monoclinic U2ThCs3Te6 in C2/m by r2SCAN+rVV10 -> magnetic moment on the thorium atom 0.17 μ_B, magnetic moment on the uranium atom 2.82 μ_B
monoclinic UMn2Na3S6 in C2/m by r2SCAN -> Mn–S nearest-neighbor distance 2.62 Å, U–S nearest-neighbor distance 2.63 Å, Na–S nearest-neighbor distance 2.85 Å